Computed values

Calculations on interstitial Al in α-Al2O3 (R-3c) (charge +3, S6 symmetry) with PBEsol at r2SCAN's lattice yield a ⟨d(Al–O)⟩ over 6 O neighbors of the defect Al of 1.863 Å.